First-principles data

amorphous-Al$_2$O$_3$/β-Ga$_2$O$_3$($\bar{2}$01) stack, O vacancy (charge +1; spin moment 1 μB; 4.4 Å into the amorphous Al2O3 from the interface; nearest its centre are Al at 1.9 Å, Al at 2.0 Å and Al at 2.1 Å) in a stack by PBEsol on HSE06 geometries (remark: atoms' shifts narrowly missed their lab check; one small model of the interface; the glass has partly ordered) => defect-induced Al 2p core-level binding-energy shift without final-state effects, for an individual atom 1.9 Å from the defect centre 0.92 eV, defect-induced Al 2p core-level binding-energy shift without final-state effects, for an individual atom 2.0 Å from the defect centre 0.76 eV, defect-induced Al 2p core-level binding-energy shift without final-state effects, for an individual atom 2.1 Å from the defect centre 0.70 eV, defect-induced initial-state O 1s binding-energy shift for one atom 2.3 Å from the defect center (lower-valued of 2 site types at that distance) 1.04 eV, defect-induced ΔE$_B$(O 1s) (initial state, one atom 2.3 Å from the defect center, higher of 2 distinct values there) 1.16 eV, defect-induced initial-state O 1s binding-energy shift for one atom 2.5 Å from the defect center (lower-valued of 2 site types at that distance) 0.61 eV
monoclinic HfO2(001) between Ti3AlC(001) electrodes, La on Ti's site (0.5 Å outside the electrode's outer plane; nearest its centre are La at 0.0 Å, O at 2.4 Å and C at 2.6 Å) in a stack by PBEsol on r²SCAN geometries (remark: atoms' shifts narrowly missed their lab check; one small model of the interface; atoms move off their sites; the stack's own moments are left out) => defect-induced Al 2p core-level binding-energy shift without final-state effects, for an individual atom 3.2 Å from the defect centre -0.20 eV, defect-induced Ti 2p core-level binding-energy shift without final-state effects, for an individual atom 3.2 Å from the defect centre -0.01 eV, defect-induced initial-state Ti 2p binding-energy shift averaged over 2 atoms 3.3 Å from the defect center -0.01 eV, defect-induced initial-state Hf 4f binding-energy shift for one atom 3.3 Å from the defect center (lower-valued of 2 site types at that distance) -0.50 eV, defect-induced ΔE$_B$(Hf 4f) (initial state, one atom 3.3 Å from the defect center, higher of 2 distinct values there) -0.06 eV, defect-induced Ti 2p core-level binding-energy shift without final-state effects, for an individual atom 3.4 Å from the defect centre 0.02 eV
Al2O3 on GaN(0001), interstitial H (charge +1; 5.3 Å into the amorphous Al2O3 from the interface at the N face (000-1) of GaN; nearest its centre are H at 0.0 Å, O at 1.0 Å and O at 1.7 Å) in a stack by PBEsol on HSE06 geometries (remark: atoms' shifts narrowly missed their lab check; one small model of the interface; the glass has partly ordered; includes a wider rearrangement of the stack) => defect-induced Al 2p core-level binding-energy shift without final-state effects, for an individual atom 2.5 Å from the defect centre 0.53 eV, defect-induced O 1s core-level binding-energy shift without final-state effects, for an individual atom 2.5 Å from the defect centre 0.39 eV, defect-induced O 1s core-level binding-energy shift without final-state effects, for an individual atom 2.8 Å from the defect centre 0.45 eV, defect-induced initial-state O 1s binding-energy shift for one atom 3.1 Å from the defect center (lower-valued of 2 site types at that distance) -0.02 eV, defect-induced ΔE$_B$(O 1s) (initial state, one atom 3.1 Å from the defect center, higher of 2 distinct values there) 0.32 eV, defect-induced Al 2p core-level binding-energy shift without final-state effects, for an individual atom 3.2 Å from the defect centre 0.35 eV
amorphous Al$_2$O$_3$ capacitor with TaN(001) electrodes and 4.8 excess O atoms per nm², La on Ta's site (0.8 Å outside the electrode's outer plane; nearest its centre are La at 0.0 Å, O at 2.4 Å and N at 2.5 Å) in a stack by PBEsol on r²SCAN geometries (remark: atoms' shifts narrowly missed their lab check; one small model of the interface; the stack has a lower, rebuilt form; includes a wider rearrangement of the stack; atoms move off their sites) => initial-state ΔBE(Al 2p) due to the defect (single atom, 3rd highest ΔBE of 3 site types 3.4 Å from defect center) -0.55 eV, defect-induced ΔE$_B$(Al 2p) (initial state, one atom 3.4 Å from the defect center, 2nd highest of 3 distinct values there) -0.29 eV, defect-induced initial-state Al 2p binding-energy shift for one atom 3.4 Å from the defect center (highest value among 3 site types at that distance) 0.08 eV, defect-induced Ta 4f core-level binding-energy shift without final-state effects, for an individual atom 3.4 Å from the defect centre -0.09 eV